DFT results

| Compound | Symmetry | Functional | Density of states within about 0.2 eV of the Fermi level [states/eV per atom] | Mean Fermi velocity [10⁵ m/s] |
|---|---|---|---|---|
| cubic NiTaSi | #216 | GGA-PBE | 0.711 | 3.896 |